First-principles data

Crystal; Symmetry; Functional; Remark; Result
tetragonal SnRh4La2Sb3; P-4m2; r2SCAN+rVV10; the magnetic order is undecided; "maximum on-site magnetic moment 0.37 μB; spontaneous magnetization 0.04 T; modulus of the electron spin polarization P(E_F) 10 %; min(E_non-FM) − E_FM 1 meV per magnetic atom"
orthorhombic RhEu3; Pnma; r2SCAN meta-GGA; -; "maximum on-site magnetic moment 6.87 μB; spontaneous magnetization 2.08 T; modulus of the electron spin polarization P(E_F) 36 %; min(E_non-FM) − E_FM 39 meV per magnetic atom"
tetragonal Co5Ti3B2; P4/mbm; r2SCAN meta-GGA; -; "maximum on-site magnetic moment 0.97 μB; spontaneous magnetization 0.00 T; modulus of the electron spin polarization P(E_F) 0.00 %; min(E_non-FM) − E_FM -8 meV per magnetic atom"
BiTi7Si8O28; C2; HSE06 hybrid DFT; the magnetic order is undecided; "maximum on-site magnetic moment 0.74 μB; spontaneous magnetization 0.02 T; min(E_non-FM) − E_FM -9 meV per magnetic atom"
ScFe3Si2; P6/mmm; r2SCAN meta-GGA; -; "maximum on-site magnetic moment 2.21 μB; spontaneous magnetization 0.00 T; modulus of the electron spin polarization P(E_F) 0.00 %; min(E_non-FM) − E_FM -81 meV per magnetic atom"
Zr4Zn3; P6/mmm; r2SCAN meta-GGA; -; "maximum on-site magnetic moment 0.18 μB; spontaneous magnetization 0.00 T; modulus of the electron spin polarization P(E_F) 0.00 %; min(E_non-FM) − E_FM -5 meV per magnetic atom"
Cs2Pd2Hg; R-3m; r2SCAN+rVV10; the magnetic order is undecided; "maximum on-site magnetic moment 0.01 μB; spontaneous magnetization 0.02 T; modulus of the electron spin polarization P(E_F) 8 %"
monoclinic Nb7RhLi24O32; Cm; r2SCAN meta-GGA; the magnetic order is undecided; "maximum on-site magnetic moment 0.86 μB; spontaneous magnetization 0.04 T; min(E_non-FM) − E_FM 0.0 meV per magnetic atom"
monoclinic Ir3Ba2O8; C2/m; r2SCAN meta-GGA; -; "maximum on-site magnetic moment 0.29 μB; spontaneous magnetization 0.00 T"
tetragonal Bi2HgPu; P4/mmm; r2SCAN meta-GGA; -; "maximum on-site magnetic moment 5.38 μB; spontaneous magnetization 0.00 T; modulus of the electron spin polarization P(E_F) 0.00 %; min(E_non-FM) − E_FM -103 meV per magnetic atom"
triclinic W8BiBa7O32; P1; B3LYP; the magnetic order is undecided; "maximum on-site magnetic moment 0.17 μB; spontaneous magnetization 0.01 T"
tetragonal RhSc2; I4/mmm; r2SCAN meta-GGA; -; "maximum on-site magnetic moment 0.25 μB; spontaneous magnetization 0.22 T; modulus of the electron spin polarization P(E_F) 59 %; min(E_non-FM) − E_FM 18 meV per magnetic atom"